Computed values

Fe on Ga's site next to P on N's site in wurtzite GaN (P63mc) (charge 0, spin 5/2, about C3v symmetry, nucleus: Ga with 4 N at 1.93 to 1.96 Å, 2.94 Å from the atom with the most spin, mean of 3 alike) was studied in r²SCAN on HSE06 geometries, where its C_Q(⁶⁹Ga) equals -6.53 MHz and its Voronoi atomic spin population ρ equals 0.008 electrons.